Simulation summary

1. Al2Ga3BAsSb5 (space group #8): LDA energy of mixing from Ga3Al3AsSb5 and Ga3B3AsSb5 in the P1 structure 14.33 meV/atom